| Compound | Space group | Case | Theory | Result |
|---|---|---|---|---|
| CoFeMn | P3m1 | - | MACE-MPA-0 (machine-learned potential) | volume 10.7 Å^3/atom |
| AlGaO3 | R3c | ε_biax = -1.5% in the (0001) plane | PBEsol | relative change in the (0001) interplanar spacing 0.961 % |
| ordered Si1.5Ge0.5C | P63mc | - | TPSS | DOS within ~0.4 eV of EF 0.260 states/eV per atom |
| tetragonal BaO3Ti | P4mm | ε_biax = +3% in the (100) plane | LDA | hole effective mass (harmonic mean over directions) 1.138 m_0; E(ε) − E(0) 18.15 meV atom⁻¹; direction-averaged in-plane stress σip (positive for tension) 7.126 GPa |
| ordered KCl0.75Br0.25 | R-3m | ε_biax = +2% in the (0001) plane | PET-MAD-S 1.6 (machine-learned potential) | E(ε) − E(0) 2.171 meV atom⁻¹; direction-averaged in-plane stress σip (positive for tension) 0.526 GPa |
| NbO6Rb2Ta | Fm-3m | keeping the K2TaNbO6 lattice | PBEsol | lowest Γ-point phonon frequency excluding acoustic modes (imaginary reported as negative) -92.20 cm^-1; average electronic part of the relative permittivity 6.222; zero-frequency electronic refractive index (directional average) 2.494; optical anisotropy Δn (ne − no) 0.000 |
| C7PbSi4 | P-6 | keeping the GeSi4C7 lattice | HSE06@PBE | theoretical lowest direct band-gap energy E_dir 0.810 eV |
| Re2O4Cl5 | P1 | - | HSE06@PBE | magnetic moment per atom 0.09 μ_B/atom |